* cubic Y2O3 [Ia-3], pair made of fluorine on the oxygen site and silicon on the yttrium site, charge 0, on the Y site with 6 O at 2.25 to 2.33 Å: r²SCAN (remark: such values missed their lab check, which had only other elements) initial-state Y 3d binding-energy shift from the perfect crystal (one atom 4.4 Å from the defect's centre) 0.23 eV